First-principles data

1. gaseous SiBr3: ωB97X-D3(BJ) permanent dipole moment 0.45 D
2. hydrogen–chromium neutral-atom pair in isolation, lowest state found, positive when the dipole vector (− to +) points toward Cr: scalar-relativistic r2SCAN permanent dipole moment (PDM) at R = 0.25 Å 0.25 D, permanent dipole moment (PDM) at R = 0.3 Å 0.32 D, permanent dipole moment (PDM) at R = 0.35 Å 0.43 D, permanent dipole moment (PDM) at R = 0.4 Å 0.55 D, permanent dipole moment (PDM) at R = 0.45 Å 0.67 D, permanent dipole moment (PDM) at R = 0.5 Å 0.76 D